Calculated properties

Task: estimate the PBE0-D3(BJ)//ωB97X-D3(BJ) result for the gas-phase ion-pair process e⁻ + W(PF3)2 → W(PF3)⁺ + PF3⁻ + e⁻ (remark: not checked against measurements).
Answer: 0 K thermochemical threshold energy 8.83 eV

Q: What does ωB97M-V//ωB97X-D3(BJ) give for the gas-phase dissociative electron attachment e⁻ + HfCl3(dmp) → HfCl2(dmp)⁻ + Cl (dmp: 3-dimethylaminopropyl) (remark: not checked against measurements)?
A: The 0 K thermochemical threshold energy is 4.85 eV.

Q: What does CCSD(T)//ωB97X-D3(BJ) give for the gas-phase dissociative ionization e⁻ + AlH3(NHMe2) → AlH2(NHMe2) + H⁺ + 2 e⁻ (remark: not checked against measurements)?
A: The 0 K thermochemical threshold energy is 17.35 eV.

Task: estimate the r2SCAN-D4//ωB97X-D3(BJ) result for the gas-phase dissociative electron attachment e⁻ + SnMe(vinyl) → Sn(vinyl) + CH3⁻ (remark: not checked against measurements).
Answer: 0 K thermochemical threshold energy 2.31 eV

Task: estimate the r2SCAN-D4//ωB97X-D3(BJ) result for the gas-phase ion-pair formation e⁻ + RhMeCl2 → RhMeCl⁺ + Cl⁻ + e⁻ (remark: not checked against measurements; a ground state's spin is unsure).
Answer: 0 K thermochemical threshold energy 8.29 eV

Task: estimate the CCSD(T)//ωB97X-D3(BJ) result for the gas-phase dissociative ionization e⁻ + SiMe(OH) → Si(OH) + CH3⁺ + 2 e⁻ (remark: not checked against measurements).
Answer: 0 K thermochemical threshold energy 12.96 eV

Task: estimate the r2SCAN-D4//ωB97X-D3(BJ) result for the gas-phase ion-pair formation e⁻ + AlH2(OSiMe3) → AlH2⁺ + OSiMe3⁻ + e⁻ (remark: not checked against measurements).
Answer: 0 K thermochemical threshold energy 10.02 eV

Task: estimate the CCSD(T)//ωB97X-D3(BJ) result for the gas-phase dissociative ionization e⁻ + SiFI2 → SiI2 + F⁺ + 2 e⁻ (remark: not checked against measurements).
Answer: 0 K thermochemical threshold energy 22.01 eV